DFT results

With PBE0, we obtain for Ge2N2O in Cmc2_1 (+1.5% [100] uniaxial strain) a theoretical minimum direct band gap of 5.194 eV. Calculations on Pb7S5Se2 in C2/m ((001) biaxial strain, ε = +1.5%) with HSE06 yield a theoretical minimum direct band gap of 0.877 eV, a strain energy of 3.583 meV/atom and a mean in-plane stress (negative in compression) of 1.377 GPa. With DD-r2SCANH, we obtain for ScSbSe3 in P21/m (+1.6% biaxial strain in the (001) plane) a theoretical minimum direct band gap of 1.636 eV. With r²SCAN, we obtain for CdSb2 in I4_122 a theoretical minimum direct band gap of 0.476 eV.